We ran PET-OMAD-S (machine-learned potential) on TiSnS2Se2 in Imm2 and found that its volume is 22.6 Å³/atom.